{"formula": "B-Ta2O5", "case": "Mg interstitial (Mg_i), chemical potentials referenced to the elemental phases", "xc": "r²SCAN with HSE06 band edges", "remark": "a lower state may be missing; not checked against measurements", "defect formation energy with E_F halfway between the VBM and CBM [eV]": -4.54, "ground-state defect charge for E_F − E_V = E_g/2 [e]": 2}